Simulation summary

* α-cristobalite SiO2(101) surface with 2.4 trimethylsiloxy and 2.4 OH groups per nm², band of the Si-C stretch of CH3 bonded to Si (one mode per cell) at the reacting site after the step O-H* + HfCl4 → O-HfCl3* + HCl, 1.6 nm² supercell: PBEsol (remark: one of several forms of this termination; the product may have lower forms) mean length of the bonds involved in the stretch 1.872 Å